DFT results

Q: What does r2SCAN+rVV10 give for (benzene)(1,3-cyclohexadiene)ruthenium adsorbed on bare Co(0001) (non-dissociative adsorption, θ = 1.19 nm⁻²) (remark: this method missed its lab check; partly dissociated, with a bond stretched by over 18%)?
A: The adsorption energy (negative if bound) is -1.35 eV.

Task: estimate the HSE06 hybrid DFT result for copper atom replacing gallium in a free-standing GaS monolayer (remark: such sites, shapes and spins missed their lab check).
Answer: net spin moment (charge 0) 0.0 μB, distance from the Cu atom to its nearest neighbour, S (charge 0) 2.20 Å, Bader charge of the Cu atom (charge 0) 0.45 e, net spin moment (charge -1) 1 μB, distance from the Cu atom to its nearest neighbour, S (charge -1) 2.29 Å and Bader charge of the Cu atom (charge -1) 0.36 e

Q: What does harmonic transition-state theory on RPBE//rev-vdW-DF2 give for the reaction CH3N(CH3)CH2CN(CH2)CH3* → CH3N(CH2)CCH2* + N(CH3)2* on Si-terminated NiSi2(111)?
A: The log10 of the forward rate constant in s⁻¹ (200 °C) is 9.0, the log10 of the forward rate constant in s⁻¹ (300 °C) is 9.9, the log10 of the forward rate constant in s⁻¹ (400 °C) is 10.5 and the log10 of the backward rate constant in s⁻¹ (300 °C, per site at unit coverages) is 0.0.

Task: estimate the ωB97X-D3(BJ) result for gaseous TaCl4(NC4H8)⁻ (doublet, anion of: tetrachloro(pyrrolidino)tantalum).
Answer: zero-point energy 3.385 eV

Task: estimate the optB88-vdW on rev-vdW-DF2 geometries result for an ordered monolayer of the phosphonic acid C6H7O3P (R-PO(OH)2 → RPO3H* + ½ H2, R = phenyl) on bare (0001)-oriented ruthenium surface (areal density 3.17 nm⁻², 1-molecule supercell) (remark: this kind of calculation missed its lab check; such changes were mostly too negative; noisy by about 0.05 eV).
Answer: change in work function on coating -2.47 eV

Task: estimate the RPBE on rescaled PBEsol geometries result for the surface step with line direction [001] on the (110) plane of Mo [Im-3m, #229] (no reconstruction, monolayer-high, from the (750) vicinal surface with 13.3 Å wide terraces) (remark: the same calculation in r2SCAN+rVV10 missed its lab check).
Answer: step formation energy per period 595 meV and step formation energy per length 187.5 meV/Å

Q: What does r2SCAN+rVV10 give for the reaction O-H* + Mo(cht)(CO)3 → O-Mo(CO)3(cht·H)* (Mo(cht)(CO)3 = tricarbonyl(cycloheptatriene)molybdenum) at a full inhibitor layer of butylphosphonic acid (bound by BuPO3H2 + OH* → PC4H10O3* + H2O; 3.4 per nm²), less one molecule per cell, on amorphous SiO2 with 4.1 OH/nm² (lateral cell area: 1.45 nm²) (remark: one patch of a glass that a learned potential made; the slab has a lower form)?
A: The reacting H-C distance at the transition state is 1.33 Å, the reacting Mo-O distance at the transition state is 3.78 Å, the reacting O-H distance at the transition state is 1.38 Å and the reacting Mo-C distance at the transition state is 2.56 Å.

Task: estimate the r2SCAN+rVV10 result for a free-standing (011) film of 16 cation layers cut from monoclinic (P21/c) Hf0.5Zr0.5O2 (Hf and Zr in alternate planes, bare) (remark: not checked against measurements).
Answer: mean cation Bader charge in cation layer 13 (counted from the face with the higher vacuum level) 2.66 e, mean cation Bader charge in cation layer 14 (counted from the face with the higher vacuum level) 2.66 e, mean cation Bader charge in cation layer 15 (counted from the face with the higher vacuum level) 2.65 e and mean cation Bader charge in cation layer 16 (counted from the face with the higher vacuum level) 2.59 e

Q: What does r2SCAN+rVV10 give for the band of the antisymmetric Si-H stretch of SiH2 bonded to Cl and Si (one mode per cell) at the reacting site after the step SiH2Cl2(g) → SiH2Cl* + Cl* (at the two atoms of one dimer (bare Si and bare Si)) on otherwise H-passivated Si(001)-(2×1) surface (lateral cell size 2.4 nm²) (remark: not checked against measurements; this method's intensities are noisy on Si and Ge, and weak ones by twofold or more; the product may have lower forms)?
A: The infrared intensity (per cell, field normal to the surface) is 2.7 km/mol.

Task: estimate the TASK on r2SCAN geometries result for chlorine-doped β-Ga2O3 (C2/m) at a doping level of 6.3×10²⁰ cm⁻³ (1.11% of the oxygen sites) (periodic array of neutral dopants, site beside 3 Ga (1 of them tetrahedral), at the undoped r2SCAN lattice, no spin-orbit coupling) (remark: not checked against measurements).
Answer: Fermi level above the conduction band edge 0.773 eV

Task: estimate the B3LYP-D4/C-PCM with no outer waters result for aqueous [AlCl2(OH)(H2O)3] (octahedral, singlet).
Answer: O-H bond length of the most positive H 0.972 Å, zero-point energy 239.0 kJ/mol and coordination number of Al 6

Q: What does transition-state theory on HSE06-D3(BJ)//r2SCAN+rVV10 give for the reaction O-H* + Ru(EtCp)2 → O-Ru(EtCp)* + EtCpH (Ru(EtCp)2 = bis(ethylcyclopentadienyl)ruthenium) at a full inhibitor layer of (dimethylamino)trimethylsilane (bound by SiMe3(NMe2) + H* → SiC3H9* + C2H7N; 2.7 per nm²) on amorphous Al2O3 with 7.2 OH/nm² (at a gas pressure of 10 Pa, in a 1.11 nm² simulation cell) (remark: not checked against measurements; a higher saddle may lie on the way; from a constrained structure, not a true saddle; one patch of a glass that a learned potential made; the slab has a lower form; with estimated vibrations)?
A: The Arrhenius activation energy of the reaction from the adsorbed state (250 °C) is 3.84 eV, the log10 of the rate constant of the reaction from the adsorbed state in s⁻¹ (250 °C) is -25.1 and the log10 of the reaction probability per collision (250 °C) is -36.3.